Calculated properties

LDA predicts that a (110)-oriented NaCl-type plutonium monotelluride surface (8.7 Å film) has a work function of 3.46 eV.

r2SCAN predicts that the point defect Ni_Al (site 4 of 5) in rhombohedral ordered In₀.₃₇₅Al₀.₆₂₅P (R3m) (1 in 20) has a substitution energy of 2.63 eV.

r2SCAN predicts that the point defect Sn_Ga (site 2 of 2) in triclinic MnGa₂S₂Se₂ (P1) (1 in 10) has a lattice constant a of 5.610 Å, a lattice constant b of 5.646 Å, a lattice constant c of 6.594 Å, a mean distance from the doped site to its 4 nearest neighbours of 2.631 Å and a change in volume per atom of 2.325 %.

TASK gives a (001)-oriented orthorhombic hafnium monoboride surface (Cmcm) (11.2 Å film) a work function of 2.68 eV.

PBEsol predicts that Ti substituting for Sc in LiSc2RuO6 (P21/c) (1 in 8) (remark: not the ground state) has a substitution energy of 0.58 eV.

SOGGA gives Pt4TiSi3 (Cmm2) a calculated band gap of 0.00 eV.

r2SCAN gives the neutral point defect Krᵢ in rhombohedral RbAu₃Si (R3) (35-atom cell) a calculated gap between filled and empty levels of 0.000 eV.

rigid-ion Morse (force field) predicts that a (10-11)-oriented hexagonal germania surface (10.3 Å film) has a surface energy of 1.67 J/m2.

rMS-RPBEl gives the point defect Zr_Ta (6-fold site) in hexagonal Ta₃ZnC₂ (P6₃/mmc) (1 in 24) a density of states within about 0.4 eV of the Fermi level of 0.379 states/eV per atom.

PBEsol gives trigonal HfTaNb (P3m1) a density of states within about 0.4 eV of the Fermi level of 1.263 states/eV per atom.

HSE06 predicts that Hf substituting for Ca (site 1 of 3) in Ca5Y3S8 (R-3m) (1 in 10) (remark: doubtful) has a substitution energy of 2.66 eV.

r2SCAN predicts that a (110)-oriented orthorhombic TaNb₂Mo₃ surface (Amm2) (7.8 Å film) has a work function of 3.84 eV.

vdW-DF predicts that a 2D form of orthorhombic lead(II) oxide (Pnma) (2 layers) (remark: doubtful) has a hole mass (harmonic mean over directions) of 0.593 m_e.

PBEsol predicts that monoclinic FePtNi₃ (Cm) has a net moment of 0.96 μB/atom.

LDA gives the point defect Pb_Sn in tetragonal Ti₂ZnSn (P4/mmm) (1 in 8) (remark: doubtful: it includes the strain energy of another functional's geometry) a substitution energy of 0.90 eV.

r2SCAN gives the neutral point defect Vac_Sb in rhombohedral NaBa₃SbO₆ (R-3c) (44-atom cell, from the pure elements) a defect formation energy of 11.93 eV.